At the DFT (r2SCAN) level, CeGa6 [P4/nbm] shows a ρ × λ (worst axis) of 70.2 ×10⁻¹⁶ Ω m².
At the DFT (r2SCAN) level, Pt3Cu12Au [P4/mmm] shows a ρ × λ (worst axis) of 11.7 ×10⁻¹⁶ Ω m².
At the DFT (r2SCAN) level, Ag8SeS2 [C2/m] shows a ρ × λ (worst axis) of 109 ×10⁻¹⁶ Ω m².
According to DFT (r2SCAN), Au₅SrGe₂ [Immm] has a ρ × λ (worst axis) of 20.0 ×10⁻¹⁶ Ω m².
According to DFT (r2SCAN), Ti₂Sc₂Ge₂C [I4/mmm] has a ρ × λ (worst axis) of 31.7 ×10⁻¹⁶ Ω m² and a current spin polarization of 23 %.
At the DFT (r2SCAN) level, Pt₆Mg₈Sb [R3̄] shows a ρ × λ (worst axis) of 23.8 ×10⁻¹⁶ Ω m².
At the r2SCAN+rVV10 level, LaSiBi [Cmcm] shows a ρ × λ (worst axis) of 37.4 ×10⁻¹⁶ Ω m².
According to DFT (r2SCAN), Mo₆VTi₂ [C2/m] has a ρ × λ (worst axis) of 12.3 ×10⁻¹⁶ Ω m² and a current spin polarization of 9 %.
At the DFT (r2SCAN) level, SnRu₆Ti₅ [Immm] shows a ρ × λ (worst axis) of 104 ×10⁻¹⁶ Ω m².
At the DFT (r2SCAN) level, AlTaHf₂B₈ [P6/mmm] shows a ρ × λ (worst axis) of 24.4 ×10⁻¹⁶ Ω m².
At the DFT (r2SCAN) level, La3ZnGa3Ge2 [P-62m] shows a ρ × λ (worst axis) of 53.0 ×10⁻¹⁶ Ω m².
According to DFT (r2SCAN), NiCr₂V₃ [P4/mmm] has a ρ × λ (worst axis) of 17.4 ×10⁻¹⁶ Ω m² and a current spin polarization of 17 %.
According to r2SCAN+rVV10, CaMg3Bi3 [R-3] has a ρ × λ (worst axis) of 38.0 ×10⁻¹⁶ Ω m².
At the DFT (r2SCAN) level, Pt₂CaO₄ [P4₂/mmc] shows a ρ × λ (worst axis) of 19.1 ×10⁻¹⁶ Ω m² and a current spin polarization of -9 %.
At the DFT (r2SCAN) level, ZnPt₅Ti₆ [C2/m] shows a ρ × λ (worst axis) of 20.1 ×10⁻¹⁶ Ω m².
At the DFT (r2SCAN) level, AlGa₂BaGe [Imm2] shows a ρ × λ (worst axis) of 57.4 ×10⁻¹⁶ Ω m².
According to DFT (r2SCAN), Zn₃Sr₂ [Cmce] has a ρ × λ (worst axis) of 31.5 ×10⁻¹⁶ Ω m².
According to DFT (r2SCAN), Zr₃HfC₂Se₂ [P3m1] has a ρ × λ (worst axis) of 57.7 ×10⁻¹⁶ Ω m².
At the r2SCAN+U level, NdNiO2 [P4/mmm] shows a ρ × λ (worst axis) of 122 ×10⁻¹⁶ Ω m².
At the DFT (r2SCAN) level, Ni₄NbGe₂ [P4₂/mnm] shows a ρ × λ (worst axis) of 19.7 ×10⁻¹⁶ Ω m².
At the DFT (r2SCAN) level, Nb2Co5GaB2 [P4/mbm] shows a ρ × λ (worst axis) of 26.2 ×10⁻¹⁶ Ω m² and a current spin polarization of 65 %.
At the DFT (r2SCAN) level, PtScP [P6̄2m] shows a ρ × λ (worst axis) of 94.2 ×10⁻¹⁶ Ω m².
According to DFT (r2SCAN), Y [R3̄m] has a ρ × λ (worst axis) of 33.6 ×10⁻¹⁶ Ω m².
According to DFT (r2SCAN), La4Ni3Ge12 [Pmm2] has a ρ × λ (worst axis) of 182 ×10⁻¹⁶ Ω m².
At the DFT (r2SCAN) level, InZr₄PN₂ [P6̄m2] shows a ρ × λ (worst axis) of 28.7 ×10⁻¹⁶ Ω m².
According to DFT (r2SCAN), TaHfN [P3m1] has a ρ × λ (worst axis) of 26.8 ×10⁻¹⁶ Ω m².
At the DFT (r2SCAN) level, PtPd₃Ca₂ [R3̄m] shows a ρ × λ (worst axis) of 17.0 ×10⁻¹⁶ Ω m².
According to DFT (r2SCAN), FeMo₄Ta₅ [P4/mmm] has a ρ × λ (worst axis) of 24.0 ×10⁻¹⁶ Ω m².
According to DFT (r2SCAN), Ga₂In₃Au₈ [C2/m] has a ρ × λ (worst axis) of 18.5 ×10⁻¹⁶ Ω m².
According to DFT (r2SCAN), Ga₂Ag₃Mg [Cmmm] has a ρ × λ (worst axis) of 11.0 ×10⁻¹⁶ Ω m².
At the DFT (r2SCAN) level, AgCu₁₀La [Pmmm] shows a ρ × λ (worst axis) of 22.2 ×10⁻¹⁶ Ω m².
At the DFT (r2SCAN) level, MgAuIn2 [Cmcm] shows a ρ × λ (worst axis) of 18.3 ×10⁻¹⁶ Ω m².